| compound | space group | method | mean Bader charge (Li) [e] | mean Bader charge (Nb) [e] | mean Bader charge (O) [e] |
|---|---|---|---|---|---|
| lithium niobate (LiNbO3) | P4mm | r2SCAN meta-GGA | 0.92 | 2.86 | -1.26 |